r2SCAN meta-GGA predicts that Ca3PdSn5 in P-62m has an unscreened free-electron (Drude) plasma energy of 4.22 eV, a smallest principal Drude plasma energy ħω_p of 3.67 eV, a lowest-energy plasmon of 12.58 eV, a Q_LSP (−ε′/ε″) at 633 nm of 0.16, a solar absorptance at zero transmittance of 41 % and a luminous transmittance of a 10 nm thick film of 23 %.
r2SCAN meta-GGA predicts that ScTiZn2 in P4/mmm, #123 has a magnitude of C_Q(Ti) of 5.01 MHz, a highest ν_NQR(Ti) of 1.07 MHz, an electric field gradient V_zz at Zn of -0.43 ×10²¹ V/m², a (V_xx − V_yy)/V_zz at the Zn site of 0.19, a magnitude of C_Q(Zn) of 1.27 MHz and a highest ν_NQR(Zn) of 0.378 MHz.
r2SCAN meta-GGA gives BaRhGa3 in Imma, #74 an E_f of -0.62 eV per atom.
r2SCAN meta-GGA predicts that Rb2RuTa3O12 in R-3m, #166 has a net spin moment of 0.06 μB/atom.